freestanding Hf$_{0.5}$Zr$_{0.5}$O$_2$ membrane with (001) faces and 6 cation layers, derived from the polar oIII polymorph (Pca2_1), polar axis c, Hf and Zr in alternate planes, with 2 × (O added as a peroxide) on each face per 26 Å² cell, faces named by its polarization as cut | r²SCAN+rVV10 (remark: not checked against measurements; the film left that phase as it relaxed, and what it became depends on the search; rough) | energy of a triplet state above the singlet 3.0 eV
isolated GaN(0001) slab of 7 cation planes built from the P6_3mc wurtzite phase, no adsorbates | r²SCAN+rVV10 (remark: not checked against measurements; unsure, as the film's gap is nearly or fully closed in r2SCAN+rVV10; rough) | energy of a triplet state above the singlet 0.9 eV